DFT results

Crystal, Space group, System, Theory, Remark, Result
Al3Co, P6_3/mmc, -, MEAM (force field), -, volume per atom 14.5 Å³/atom
IrBa3O6, C2/m, +2.4% isotropic strain within the (010) plane, mBEEF, -, maximum atom-resolved spin moment 1.580 μB
Al3InAs3P, Amm2, -, HSE06, -, optical absorption threshold at 10 per micron 3.208 eV; R(589 nm) 26.50 %; 589 nm refractive index 3.122; k (589 nm) 0.014; 193 nm refractive index 1.935; k (193 nm) 2.827
Al4GeO4, Cmc2_1, -, r2SCAN, -, calculated bandgap 3.05 eV
Al4In2As5P, P3m1, -, PBEsol, -, elastic modulus C13 35.55 GPa; elastic modulus C33 138.7 GPa; elastic modulus C44 27.63 GPa; Voigt-Reuss-Hill Poisson ratio ν_VRH 0.285; empirical Vickers hardness estimate 5.145 GPa; longitudinal sound speed in the polycrystalline material 5.152 km/s
Sn2PdAuNi8, P3m1, -, MACE-MPA-0 (machine-learned potential), -, volume per atom 13.4 Å³/atom
CuAg7, Fmmm, -, LDA (VWN), -, density of electronic states g(E) within roughly 0.2 eV on either side of the Fermi level 0.274 states/eV per atom
Sc3CuAu, P2/m, -, HSE06, -, calculated bandgap 0.00 eV
Mn6Te5S, R3, uniaxially strained by -0.8% along [11-20], HISS, -, net spin moment 0.00 μB/atom
Mg2K3F7, I4/mmm, -, PBEsol, -, optical transition energy (median) 16.98 eV; hole effective mass mh* harmonically averaged over directions 3.384 m₀
Ni2Co20FeMn, Amm2, -, PBEsol, doubtful, volume per atom 10.4 Å³/atom
Cd6BeSe5Te2, R3m, -, PET-MAD-S 1.6 (machine-learned potential), -, lowest zone-centre optic mode frequency (negative when imaginary) 19.33 cm^-1